Compound & Symmetry & Case & Functional & Result \\
\hline
La$_{5}$S$_{7}$ & C2/m, No. 12 & - & r2SCAN & bulk modulus 69 GPa \\
LuZn$_{3}$N$_{3}$ & P6$_{3}$/mmc, No. 194 & - & r2SCAN's bands fitted to HSE06's (with spin-orbit coupling) & band gap of the bands used, in HSE06 with spin-orbit coupling 1.68 eV \\
aluminum tetraoxycarbide & Cmc2$_{1}$, No. 36 & - & r2SCAN & shear modulus 73 GPa; Young's modulus 186 GPa \\
GdIr2Si2 & P4/nmm & (113) surface & r2SCAN+rVV10 & surface energy 2.12 J/m² \\